Simulation summary

According to hybrid DFT (HSE06), baddeleyite-type TiO2 [P21/c] has a calculated band gap of 3.81 eV. Experimentally, TiO2 (TiO2(B)) has a band gap of 3.0 eV (n-type).
At the B3LYP level, TiSiC2 [#115] shows a calculated band gap of 2.00 eV.